First-principles data

* PdFe4Ta (space group No. 216): OFR2 volume 12.4 Å³/atom
* Sn2PtFeNb2 (space group No. 122), (100) biaxial strain, ε∥ = +3%, ε⊥ = 0: hybrid DFT (HSE06) calculated band gap 1.04 eV
* GaZn2NaO4 (space group No. 121): DFT (PBEsol) calculated band gap 1.55 eV
* HfYP2 (space group No. 12): vdW-DF-cx density of states within about 0.4 eV of the Fermi level 0.348 states/eV per atom
* SnPb3SeTe3 (space group No. 123), biaxially strained by +1% in the (001) plane: GFN1-xTB (tight binding) energy relative to the unstrained cell 5.378 meV/atom, mean in-plane stress, positive in tension 3.000 GPa
* Ta2GaC MAX phase (space group P63/mmc), +1.2% biaxial strain in the (0001) plane: r2SCAN+rVV10 density of states within about 0.2 eV of the Fermi level 0.379 states/eV per atom, energy relative to the unstrained cell 3.952 meV/atom, mean in-plane stress, positive in tension 3.573 GPa
* CdBeSSe (space group P3m1): DFT (r2SCAN) hole mass (harmonic mean over directions) 0.447 m_e
* CaNiSn2Ge (space group I4mm): PBEsol+DMFT calculated band gap 0.00 eV
* Ir2NiCo9 (space group No. 189): DFT (PBEsol) energy of mixing from Co3Ni and Co3Ir in the P-6m2 structure -30.21 meV/atom, Poisson's ratio (Hill average) 0.285, longitudinal speed of sound in a polycrystal 5.902 km/s, transverse speed of sound in a polycrystal 3.235 km/s, elastic Debye temperature 481.0 K
* CoAlSi (space group P21/m), at 3 GPa: DFT (LDA) (remark: without LO-TO splitting) top optical phonon 478 cm-1
* Ru3LiSi2 (space group P4/mmm): hybrid DFT (HSE06) (remark: doubtful: it includes the strain energy of another functional's geometry) energy of formation -0.47 eV/atom
* MoAl2Cu (space group Pmmm): hybrid DFT (HSE06) volume 14.2 Å³/atom